Computed values

| Crystal | Case | Theory | Perpendicular separation of neighbouring atomic planes across the gap between layers 1 and 2 from the bottom [Å] | Perpendicular separation of neighbouring atomic planes across the gap between layers 2 and 3 from the bottom [Å] | Perpendicular separation of neighbouring atomic planes across the gap between layers 3 and 4 from the bottom [Å] | Perpendicular separation of neighbouring atomic planes across the gap between layers 4 and 5 from the bottom [Å] |
|---|---|---|---|---|---|---|
| a 5-layer stack of WSe2 in AbA BcB CaC AbA CaC stacking | sites lettered from the bottom, anions in capitals | r²SCAN+rVV10 | 3.277 | 3.270 | 3.270 | 3.278 |